DFT results

We ran HSE06 on ordered Ru2Si2.25Ge0.75 [C2] (remark: doubtful: it includes the strain energy of another functional's geometry) and found that its mixing enthalpy with respect to P-4c2 Ru2Ge3 and P-4c2 Ru2Si3 is 19.32 meV per atom.